Simulation summary

- c-Si, defect pair of a Bi substitutional and a Se substitutional (BiSi–SeSi), net spin 0 μB at charge +1 and 1 μB at charge 0: HISS (remark: it has rearranged away from the named sites; such values missed their lab check) emission bandwidth at 0 K for hole capture by a center of charge 0 0.08 eV